Simulation summary

- LuFCl2 [C2/c]: PBEsol+U (remark: doubtful) reciprocal of the direction-averaged inverse hole effective mass 1.410 m_0
- δ-Pd2Al3, under an applied pressure of 4.5 GPa: HSE06 mean density of states in a window of roughly ±0.2 eV centred on EF 0.200 states/eV per atom
- ZrIrCu [Cmcm]: HSE06 softest optical mode frequency at q = 0 (negative if unstable) 89.79 cm⁻¹
- GdScO3 [Pnma], +2% uniaxial strain along [100]: PBEsol total magnetic moment per atom 1.40 μ_B/atom